DFT results

Task: estimate the PBEsol result for Ru6Al2GaB6 (C2/m).
Answer: avg. NN distance at the Ru site (6 neighbors) 2.249 Å

Task: estimate the HLE17 result for Ti4CoCu8Al3 (P4/mmm) (at 8 GPa).
Answer: density of states within about 0.4 eV of the Fermi energy 0.569 states/eV per atom, near-EF spin polarization 0.30 % and highest spin magnetic moment among all atomic sites 1.617 Bohr magnetons